First-principles data

According to transition-state theory on HSE06-D3(BJ)//r2SCAN+rVV10, the reaction [C2H3O2]* + MoCl5 → Cl* + [C2H3O2]MoCl4 at a full inhibitor layer of acetic acid (bound by AcOH + OH* → C2H3O2* + H2O; 0.7 per nm²) on methylated amorphous SiO2 (a model of SiOCH), with 2.8 Si-CH3 and 1.4 OH per nm² (1.45 nm² cell, gas at 10 Pa) (remark: not checked against measurements; from a constrained structure, not a true saddle; one patch of a glass that a learned potential made; the slab may have a lower form; with estimated vibrations) has a log10 of the net rate per site in s⁻¹, ignoring competing reactions (250 °C) of -7.8, a log10 of the net rate per site in s⁻¹, ignoring competing reactions (400 °C) of -6.3 and a log10 of the net rate per site in s⁻¹, ignoring competing reactions (550 °C) of -5.3.